First-principles data

Ge2SbTe4 (C2/m, no. 12)
functional: PET-OMat-S (machine-learned potential)
frequency of the lowest Γ-point optical mode (negative values denote imaginary frequencies): 32.19 cm⁻¹

SrSnZnSb2 (Cmc21, no. 36)
functional: PBEsol
remark: doubtful: it relaxed to a cell whose proportions differ from the given one's by over 8%
density of states within about 0.4 eV of the Fermi energy: 0.191 states/eV per atom

ZrS2 (zirconium disulfide), (001) slab, thickness: approx. 13 Å
functional: HSE06
conduction band minimum below the vacuum level: 5.18 eV

EuRhSi3 (I4mm), (100) surface, 4.2 Å film
functional: HSE06
WF: 4.39 eV

Ag6Zn6Sn (C2/m, no. 12), neutral silver vacancy (V_Ag) (site 1 of 3), 26 atoms per supercell
functional: WC
density of states within about 0.4 eV of the Fermi energy: 0.298 states/eV per atom

ordered Sn0.0625Si0.9375 (Pmm2, no. 25), boron incorporated on the silicon sublattice (B_Si) (site 2 of 11), 1/30 substitution
functional: r2SCAN
lattice constant a: 3.829 angstrom
b lattice parameter: 7.731 angstrom
unit cell dimension c: 11.00 angstrom
average of the 4 shortest interatomic distances from the doping site: 2.094 angstrom
atomic volume change ΔΩ/Ω_0: -2.850 %

Hf3Sn2S3Se7 (P3m1, no. 156), neutral selenium vacancy (V_Se) (site 5 of 7), 45-atom cell, μ_i = μ_i(pure element)
functional: r2SCAN+D3(BJ)
defect formation energy: 1.55 eV

Rh4P4Se3S (R3, no. 146)
functional: PBEsol
computed energy band gap: 1.20 eV